Formula; System; Functional; Remark; E_a,fwd [eV]
a Si dangling bond (backed by three O) near the interface of SiO2 on Si(110); 4.3 Å into the amorphous SiO2 from interface 2, total charge 0, reaction: Si• + HF → Si-F + H; LC-ωPBE; "one path at one site in one model; the released atom ends up bonded, not free; may include a change elsewhere in the stack; the reactants have a lower arrangement; not checked against measurements"; 0.64